Task: estimate the HSE06 hybrid DFT result for Sc5GeSeS4 in C2/m (+2.4% biaxial strain in the (010) plane).
Answer: density of states N(E) averaged over approximately EF ± 0.4 eV 0.192 states/eV per atom, strain-induced change in total energy 12.72 meV atom⁻¹ and mean in-plane stress (negative in compression) 3.967 GPa